- monoclinic HfO2 [P2_1/c, #14], oxygen interstitial, O site (3 × Hf, 2.04–2.14 Å), q = 0: r2SCAN (remark: such values missed their lab check, which had only other elements; the frozen core may make Hf's shifts 10 to 20% too large) initial-state ΔBE(Hf 4f) vs. defect-free crystal (single atom at r = 2.2 Å from defect center) 0.30 eV, initial-state ΔBE(Hf 4f) vs. defect-free crystal (single atom at r = 2.3 Å from defect center) 0.20 eV, initial-state ΔBE(Hf 4f) vs. defect-free crystal (single atom at r = 2.5 Å from defect center) 0.26 eV, ΔE_B(Hf 4f) relative to the perfect crystal (initial state, mean of 2 atoms 3.1 Å from the defect centre) 0.04 eV, initial-state ΔBE(Hf 4f) vs. defect-free crystal (single atom at r = 3.3 Å from defect center) 0.03 eV